DFT results

formula	space group	method	elastic stiffness coefficient c44 [GPa]	ν (Hill average)	longitudinal sound velocity vl (polycrystalline) [km/s]	transverse acoustic velocity vT in polycrystalline form [km/s]	elastic-constant Debye temperature TD [K]
Ru3Rh3Co2	R-3m	SevenNet-l3i5 (machine-learned potential)	83.85	0.337	5.800	2.878	403.8
NiRhFeMo	I-4m2, no. 119	PET-OMat-S (machine-learned potential)	128.4	0.297	5.788	3.110	439.6